DFT results

The (100) surface of AgPdZr2F11 (C2/m) (ending in F over F and 2 F, from the bulk band edges) was studied in HSE06 hybrid DFT, where its ionization energy equals 8.45 eV. a Ruddlesden–Popper Zr2Ba3O7(112) slab (Ba (out of BaO) termination above O (out of BaO) and 2 O, from the bulk band edges) was studied in r2SCAN meta-GGA, where its ionization energy equals 4.26 eV. Within r2SCAN meta-GGA, the (10-14) surface of CuCrSe2 (R3m) (ending in half a plane of Cu over CrSe, from the bulk band edges) is found to have an ionization energy of 5.17 eV. a ScInB2O6(10-17) slab (R-3, No. 148) (a half layer of InO2 termination above BO, from the bulk band edges) was studied in r2SCAN meta-GGA, where its ionization energy equals 7.49 eV. Within r2SCAN meta-GGA, the (100) surface of Sr4ZrTi3O12 (P4/mmm) (ending in Sr4O4 over ZrTi3O8, from the bulk band edges) is found to have an ionization energy of 4.02 eV. The (110) surface of chalcopyrite CdGeP2 (I-42d) (ending in P over CdGe, from the bulk band edges) was studied in HSE06 hybrid DFT, where its ionization energy equals 5.57 eV. an InSbP4O14(100) slab (Pna2_1, No. 33) (O termination above O, a half layer of O and O, from the bulk band edges) was studied in HSE06 hybrid DFT, where its ionization energy equals 10.70 eV. Within HSE06 hybrid DFT, a HgMgTe2(01-18) slab (R3m, No. 160) (MgTe (out of HgMgTe2) termination above HgMgTe2, from the bulk band edges) is found to have an ionization energy of 5.88 eV.